{"formula": "RbLi2As", "sg": "R3m", "xc": "HSE", "remark": "doubtful: it includes the strain energy of another functional's geometry", "formation energy from the elements [eV per atom]": -0.64}
{"formula": "Cu2CdSnTe2S2", "sg": "Fmm2", "xc": "PET-OMat-S (machine-learned potential)", "formation energy from the elements [eV per atom]": -0.29}
{"formula": "monoclinic Na₂LaBiTe₂S₂", "sg": "P2/m, #10", "xc": "r²SCAN", "formation energy from the elements [eV per atom]": -1.30}
{"formula": "rhombohedral Nb₂CSe₂", "sg": "R3̄m, #166", "xc": "r²SCAN+D3(BJ)+SOC", "formation energy from the elements [eV per atom]": -0.93}
{"formula": "SrCaAu2Zn2", "sg": "P-3m1", "xc": "r²SCAN", "formation energy from the elements [eV per atom]": -0.63}
{"formula": "HgZn4SSe4", "sg": "R3m", "xc": "PET-OMAD-S (machine-learned potential)", "formation energy from the elements [eV per atom]": -0.58}
{"formula": "BAl4AsSb4", "sg": "R3m", "xc": "HSE", "formation energy from the elements [eV per atom]": 0.01}
{"formula": "Ta4ZrRh", "sg": "P4/mmm", "xc": "GGA-PBEsol", "formation energy from the elements [eV per atom]": -0.10}
{"formula": "trigonal Nb₂Mo₂CN₃", "sg": "P3m1, #156", "xc": "HSE", "remark": "doubtful: it includes the strain energy of another functional's geometry", "formation energy from the elements [eV per atom]": -0.65}
{"formula": "monoclinic HfSTe", "sg": "C2/m, #12", "xc": "rev-vdW-DF2", "remark": "doubtful: it includes the strain energy of another functional's geometry", "formation energy from the elements [eV per atom]": -1.24}
{"formula": "rhombohedral Sn₂TiS₃Se₃", "sg": "R3, #146", "xc": "r²SCAN+rVV10", "formation energy from the elements [eV per atom]": -0.76}
{"formula": "orthorhombic Ca₃Cu₂O₅", "sg": "Immm, #71", "xc": "MS1", "formation energy from the elements [eV per atom]": -2.11}
{"formula": "trigonal Co₂Al₂Ge", "sg": "P3̄m1, #164", "xc": "SCAN", "formation energy from the elements [eV per atom]": -0.43}
{"formula": "Ti3Cu4Ga2", "sg": "P-62m", "xc": "r²SCAN", "formation energy from the elements [eV per atom]": -0.27}
{"formula": "tetragonal WAg₂Ni", "sg": "P4/mmm, #123", "xc": "SOGGA", "formation energy from the elements [eV per atom]": 0.76}
{"formula": "BeHg2MgTe4", "sg": "I-4", "xc": "SCAN", "remark": "doubtful: it includes the strain energy of another functional's geometry", "formation energy from the elements [eV per atom]": -0.42}
{"formula": "rhombohedral Y₂OH₄", "sg": "R3̄m, #166", "xc": "GGA-PBEsol", "formation energy from the elements [eV per atom]": -1.33}
{"formula": "NiAuSn4", "sg": "P4/mmm", "xc": "r²SCAN", "formation energy from the elements [eV per atom]": -0.06}
{"formula": "YLuInO2", "sg": "I4mm", "xc": "rev-vdW-DF2", "remark": "doubtful: it includes the strain energy of another functional's geometry", "formation energy from the elements [eV per atom]": -2.58}
{"formula": "trigonal Ta₃TiW₂C₃", "sg": "P3m1, #156", "xc": "optB86b-vdW", "formation energy from the elements [eV per atom]": -0.47}
{"formula": "orthorhombic V₅Si", "sg": "Cmmm, #65", "xc": "LDA", "remark": "doubtful: it includes the strain energy of another functional's geometry", "formation energy from the elements [eV per atom]": -0.25}
{"formula": "monoclinic Sn₂HfSiS₂Se₆", "sg": "Cm, #8", "xc": "rVV10", "formation energy from the elements [eV per atom]": -0.53}
{"formula": "hexagonal Zr₆NiInGa", "sg": "P6̄, #174", "xc": "r²SCAN", "formation energy from the elements [eV per atom]": -0.39}
{"formula": "NbPd2", "sg": "I4/mmm", "xc": "r²SCAN", "formation energy from the elements [eV per atom]": -0.40}